Calculated properties

α-cristobalite SiO2(101) with 4.9 single silanols per nm², reaction O-SnBr3* + H2O → O-SnBr2(OH)* + HBr (co-reactant's ligand exchange; following O-H* + SnBr4 → O-SnBr3* + HBr; the grafted Sn is bonded to one O of the surface), 1.63 nm² cell
functional: transition-state theory on r²SCAN+rVV10
remark: this method missed its lab check on barriers; the products lie above the transition state
log10 of the rate of crossing the barrier in s⁻¹ (from the gas at 1 Torr, per free site, 200 °C): 0.0
log10 of the rate of crossing the barrier in s⁻¹ (from the gas at 1 Torr, per free site, 300 °C): 0.1
log10 of the rate of crossing the barrier in s⁻¹ (from the gas at 1 Torr, per free site, 400 °C): 0.1
log10 of the rate constant of crossing the barrier in s⁻¹ (from the adsorbed state, 100 °C): -1.4
log10 of the rate constant of crossing the barrier in s⁻¹ (from the adsorbed state, 200 °C): 1.4
log10 of the rate constant of crossing the barrier in s⁻¹ (from the adsorbed state, 300 °C): 3.2

(2×1)-reconstructed Si(100) with OH/H-capped dimers (one of each per dimer), every OH on the same side of the row, etch step (*Si)2(*SiH)Si(OH) + HBr(g) → (*Si)2(*SiH)SiBr + H2O(g) (HBr replacing OH), 1.18 nm² cell
functional: transition-state theory on HSE06-D3(BJ)//r²SCAN+rVV10
remark: r2SCAN+rVV10 missed its lab check on barriers; a higher saddle may lie on the way; the saddle covers only a later part of the step; the surface is metastable, as it has a lower form
log10 of the rate of crossing the barrier in s⁻¹ (from the gas at 1 Torr, per free site, 25 °C): 1.0
log10 of the rate of crossing the barrier in s⁻¹ (from the gas at 1 Torr, per free site, 250 °C): 1.3
log10 of the rate of crossing the barrier in s⁻¹ (from the gas at 1 Torr, per free site, 600 °C): 1.5
log10 of the rate constant of crossing the barrier in s⁻¹ (from the adsorbed state, 25 °C): 3.3
log10 of the rate constant of crossing the barrier in s⁻¹ (from the adsorbed state, 250 °C): 7.3
log10 of the rate constant of crossing the barrier in s⁻¹ (from the adsorbed state, 600 °C): 9.4

Ge(100)-(2×1) with OH-Ge-Ge-H dimers, all oriented the same way along the row, reaction O-H* + AlMe3 → O-AlMe2* + CH4 (first ligand exchange), 1.28 nm² cell
functional: transition-state theory on rev-vdW-DF2//r²SCAN+rVV10
remark: r2SCAN+rVV10 missed its lab check on barriers
log10 of the rate of crossing the barrier in s⁻¹ (from the gas at 1 Torr, per free site, 300 °C): 4.5
log10 of the rate of crossing the barrier in s⁻¹ (from the gas at 1 Torr, per free site, 400 °C): 3.8
log10 of the rate constant of crossing the barrier in s⁻¹ (from the adsorbed state, 100 °C): 3.7
log10 of the rate constant of crossing the barrier in s⁻¹ (from the adsorbed state, 200 °C): 5.7
log10 of the rate constant of crossing the barrier in s⁻¹ (from the adsorbed state, 300 °C): 7.0
log10 of the rate constant of crossing the barrier in s⁻¹ (from the adsorbed state, 400 °C): 7.9

NH2/NH-terminated β-Si3N4(0001) (6.0 NH2/nm², 6.0 NH/nm²), etch step (*N)2(*NH)HfF + HF(g) → (*N)2HfF2···*NH2 (HF adding across the Hf-N back bond (to *NH); Hf in place of the reacting Si atom; the site also has a dative bond to *NH), 1.50 nm² cell
functional: transition-state theory on RPBE//r²SCAN+rVV10
remark: r2SCAN+rVV10 missed its lab check on barriers
log10 of the rate of crossing the barrier in s⁻¹ (from the gas at 1 Torr, per free site, 250 °C): -0.6
log10 of the rate of crossing the barrier in s⁻¹ (from the gas at 1 Torr, per free site, 600 °C): 0.9
log10 of the rate constant of crossing the barrier in s⁻¹ (from the adsorbed state, 25 °C): 0.0
log10 of the rate constant of crossing the barrier in s⁻¹ (from the adsorbed state, 250 °C): 5.7
log10 of the rate constant of crossing the barrier in s⁻¹ (from the adsorbed state, 600 °C): 8.8

dimerized Si0.5Ge0.5(100)-(2×1) with all dimer atoms singly capped by chlorine, etch step (*Ge)2SiCl2 + Cl2(g) → (*Ge)SiCl3 + *GeCl (Cl2 breaking the Si-Ge back bond; once the site has reacted with 1 Cl2), at the Si that starts bonded to Cl at 2.03, Cl at 2.09, Ge at 2.37 and Ge at 2.43 Å, whose 2.43 Å bond breaks, 1.22 nm² cell
functional: transition-state theory on HSE06-D3(BJ)//r²SCAN+rVV10 with a ωB97M-V cluster correction
remark: r2SCAN+rVV10 missed its lab check on barriers; a lower path may exist; includes the strain of a crowded layer; one random arrangement of the alloy
log10 of the rate of crossing the barrier in s⁻¹ (from the gas at 1 Torr, per free site, 25 °C): -8.6
log10 of the rate of crossing the barrier in s⁻¹ (from the gas at 1 Torr, per free site, 250 °C): -4.0
log10 of the rate of crossing the barrier in s⁻¹ (from the gas at 1 Torr, per free site, 600 °C): -1.3
log10 of the rate constant of crossing the barrier in s⁻¹ (from the adsorbed state, 25 °C): -2.0
log10 of the rate constant of crossing the barrier in s⁻¹ (from the adsorbed state, 250 °C): 4.0